zircon (ZrSiO4), substitutional Cr on the Zr site by r²SCAN -> Q_Bader(Cr), q = +2 2.25 e, Q_Bader(Cr), q = +1 2.21 e, Q_Bader(Cr), q = 0 2.15 e, Q_Bader(Cr), q = -1 1.96 e, Q_Bader(Cr), q = -2 1.57 e
ordered Mg0.5Zn0.5Se (P-4m2), Cr at an interstitial site, ordered alloy by r²SCAN+rVV10 -> Q_Bader(Cr), q = +3 1.24 e, Q_Bader(Cr), q = +2 1.07 e, Q_Bader(Cr), q = +1 0.75 e, Q_Bader(Cr), q = 0 0.74 e
ferroelectric LiNbO3 (R3c), interstitial Cr by r²SCAN (remark: this charge state isn't settled) -> Q_Bader(Cr), q = 0 1.32 e